Computed values

GdGa2(11-20) surface [P6/mmm, no. 191] (8.4 Å thick film) was studied in HSE12s, where its WF equals 4.31 eV.

Within PET-MAD-S 1.6 (machine-learned potential), RbBe4As3 [C2/m, no. 12] is found to have a volume of 17.9 A^3/atom.

Within HSE, the neutral O interstitial in In5Ga3P8 [Cm, no. 8] (periodic cell with 32 atoms) is found to have a calculated maximum bandgap in the neighbourhood of the Fermi energy of 1.803 eV and a calculated HOMO-LUMO energy gap ΔEHL of 1.803 eV.

Within r²SCAN, RbGaF3 [P-1, no. 2] is found to have a volume of 18.9 A^3/atom.

Within PBEsol+D3(BJ), Se substituting for S (site 1 of 3) in Cu3PS4 [Pmn21] (1 in 16) (remark: doubtful: it includes the strain energy of another functional's geometry) is found to have an energy of substitution of 0.90 eV.

Within GGA-PBEsol, Fe3Co6Ni4Pd2 [Cm, no. 8] is found to have an average distance from Ni to its 12 nearest neighbors of 2.511 Å and an average distance from Pd to its 12 nearest neighbors of 2.524 Å.

Within HSE, La8SiSb5Bi2 [Fmmm, no. 69] (intermediate defect pair) (remark: doubtful: it includes the strain energy of another functional's geometry) is found to have a defect–defect interaction energy (negative if attractive) of 0.050 eV.

Within r²SCAN+D3(BJ)-ATM, a neutral S interstitial in Cd2Zn2S3Se [Fmm2] (32-atom cell, from the pure elements) is found to have a defect formation enthalpy ΔHf of 1.38 eV.

The neutral Li interstitial in CaSb2O4 [C2/m, no. 12] (periodic cell with 28 atoms) was studied in rVV10, where its net spin magnetization integrated over the cell equals 1 Bohr magnetons and its highest spin moment of any atom equals 0.054 Bohr magnetons.

Within r²SCAN+rVV10, a neutral vacancy on the N sublattice in α-Y2NCl3 (24-atom supercell, referenced to the pure elements) is found to have a defect formation enthalpy ΔHf of 5.07 eV.

Within r²SCAN, Cd3SeTe2(010) surface [Cc, no. 9] (20.2 Å thick film) is found to have a CBM depth below vacuum of 4.23 eV.

Within r²SCAN+rVV10, ScTl5S4 [C2/m] is found to have a formation enthalpy of -0.92 eV/atom.

Within MACE-MPA-0 (machine-learned potential), La3Li3Bi3Sb [Cc, no. 9] is found to have a B0 of 41 GPa.

Within r²SCAN+SOC, Ge on the As site (5-fold site) in Ca2Ni3As4 [P4mm, no. 99] (substitution level 1/16) is found to have a DOS within ~0.4 eV of EF of 0.507 states/eV per atom.

Within r²SCAN, O on the F site (1-fold site) in PdF4 [Fdd2, no. 43] (dopant: O, 3.12%) is found to have a lattice parameter along the a axis of 9.198 Å, a cell length b of 9.391 Å, a c of 5.816 Å, a mean distance between the dopant and the closest atom of 1.834 Å and a per-atom volume change ΔV/V0 of 0.436 %.

A two-dimensional crystal of CdCl2-type CoCl2 [R-3m, no. 166] (1 layer thick) was studied in rev-vdW-DF2, where its highest spin moment of any atom equals 2.483 Bohr magnetons.